First-principles data

polar o-HfO2 co-doped on the cation sublattice with Al (6.25%) and Ta (6.25%), epitaxial constraint: polar phase (001), biaxial strain +2%, orientation of lowest energy for this phase, 1 SQS, Hf28Al2Ta2O64 by DFT (LDA) (remark: not checked against measurements) => energy difference with respect to the film in the monoclinic phase 67.9 meV per formula unit